DFT results

| crystal | case | theory | result |
|---|---|---|---|
| cubic diamond (carbon) | defect pair of a native C interstitial and a substitutional S dopant, q = +1, S = 1/2, approximately C1 symmetry | DD-PBE0 on HSE06 geometries | total net spin on carbon atoms 0.99 electrons; total net spin on sulfur atoms 0.01 electrons |
| 3C-silicon carbide | Pt substitutional on Si, spin-3/2 defect in the -1 charge state, nearly tetrahedral (T_d) symmetry, 3C host | PBEsol on HSE06 geometries | total net spin on carbon atoms 1.50 electrons; total net spin on platinum atoms 0.58 electrons; total net spin on silicon atoms 0.91 electrons |